DFT results

r2SCAN+rVV10 run on orthorhombic Ba2CeZnS5 [#36] finished: mean Bader effective charge Q_B of Ba = 1.49 e, mean Bader effective charge Q_B of Ce = 1.95 e, mean Bader effective charge Q_B of Zn = 0.90 e, mean Bader effective charge Q_B of S = -1.16 e
DFT-r2SCAN run on orthorhombic Ba2CaIr4Ge4 [#63] finished: mean Bader effective charge Q_B of Ba = 1.25 e, mean Bader effective charge Q_B of Ca = 1.37 e, mean Bader effective charge Q_B of Ir = -1.07 e, mean Bader effective charge Q_B of Ge = 0.10 e